Computed values

Task: estimate the hybrid DFT (HSE06) result for Se4 Sn1 Zn2 in I-4.
Answer: volume 26.0 Å3/atom

Q: What does DFT (r2SCAN) give for RbSc(SO4)2 in P-3c1?
A: The E_f is -2.22 eV per atom.

Q: What does DFT (PBE) give for Cu2 K1 S4 Ta1 in Ama2?
A: The E_f is -0.88 eV per atom.

Q: What does hybrid DFT (HSE06) give for TlAl3Te5 in P21/m?
A: The theoretical energy band gap is 0.82 eV.

Q: What does optB86b-vdW give for Bi1 F4 Tl1 in I41/amd?
A: The net magnetization is 0.00 μ_B/atom.

Q: What does DFT (r2SCAN) give for Be2 C2 Sc1 in P-3m1?
A: The volume is 9.2 Å3/atom.

Q: What does DFT (r2SCAN) give for Ni1 O2 Rb3 in P42/mnm?
A: The net magnetization is 0.17 μ_B/atom.

Q: What does hybrid DFT (HSE06) give for Cs4 F6 Sn1 in Imm2?
A: The theoretical energy band gap is 4.35 eV.

Q: What does the RPA on formation and cohesion (on PBEsol's orbitals) give for Li2 O4 Sc1 Y1 in P21/m?
A: The ΔEf^RPA is -3.18 eV per atom and the RPA cohesive energy is 5.70 eV per atom.

Q: What does DFT (r2SCAN) give for Bi1 Cs2 Np1 O6 in Fm-3m?
A: The ρ is 7.71 g/cc, the energy above the convex hull of competing phases is 68 meV atom⁻¹ and the atomisation energy per atom is 4.66 eV per atom.

Task: estimate the DFT (r2SCAN) result for B1 Li1 S2 in I-42d.
Answer: E_f -0.92 eV per atom

Q: What does DFT (r2SCAN) give for Cs1 F6 Mn1 V1 in Imma?
A: The site magnetic moment (max.) is 4.16 Bohr magnetons, the saturation magnetization is 0.00 T and the lowest energy among non-FM spin configurations, referenced to FM is -7 meV per magnetic atom.

Task: estimate the r2SCAN+rVV10 result for TaTe2Br6 in P-1.
Answer: theoretical energy band gap 0.90 eV

Task: estimate the hybrid DFT (HSE06) result for CsFeSe2 in C2/c.
Answer: net magnetization 0.00 μ_B/atom

Task: estimate the DFT (r2SCAN) result for In4 La1 Rh4 in P4/nmm.
Answer: ρ 9.53 g/cc and Fermi-level density of states 0.42 per eV per atom

Task: estimate the DFT (r2SCAN) result for Al9 Ru2 Sr1 in P6/mmm.
Answer: volume 18.9 Å3/atom

Q: What does r2SCAN+rVV10 give for I6 Pt1 Sn1 in R-3?
A: The volume is 36.2 Å3/atom.

Q: What does r2SCAN+rVV10 give for Au1 Bi2 Li5 in R-3m?
A: The theoretical energy band gap is 0.00 eV.

Task: estimate the DFT (r2SCAN) result for Gd4C2H2Se in R3m.
Answer: volume 16.9 Å3/atom

Task: estimate the r2SCAN+U result for F6 Mo1 Ti1 in P21/c.
Answer: E_f -3.24 eV per atom

Q: What does r2SCAN+rVV10 give for Zr3N3SF in R-3m?
A: The theoretical Eg (direct) is 1.98 eV.

Q: What does DFT (r2SCAN) give for Ga8 Re1 V1 in Pm-3m?
A: The ρ is 7.00 g/cc, the energy above the convex hull of competing phases is -42 meV atom⁻¹, the atomisation energy per atom is 3.70 eV per atom and the Fermi-level density of states is 0.13 per eV per atom.

Task: estimate the hybrid DFT (HSE06) result for B-type Sc2O3 in C2/m.
Answer: E_f -3.66 eV per atom
When Sc2O3 (Mn2O3 type, Ia-3) is measured, the formation enthalpy is -1908.6 kJ/mol (298 K).

Task: estimate the DFT (r2SCAN) result for Cd1 Ge1 Li2 in F-43m.
Answer: net magnetization 0.00 μ_B/atom